Simulation summary

Crystal	Space group	System	Functional	Work function [eV]
Mg-Ag-Cu compound MgAgCu2	I-4m2	(100) facet, 7.7 Å thin film	DFT-LDA	4.32
Ni2CuAl5	R3m	(11-20) surface, 6.9 Å film	HSE03	4.27
IrSnS4	C2/m	sheet, 1 layer	HSE12	7.01
Ti-Pd compound TiPd	P4/mmm	(110) facet, 9.9 Å thin film	GGA-PBEsol	4.21